Calculated properties

| Crystal | Symmetry | Method | Volume per atom [Å³/atom] |
|---|---|---|---|
| monoclinic SnHgAg2STe3 | Cm, #8 | PET-OMat-S (machine-learned potential) | 32.3 |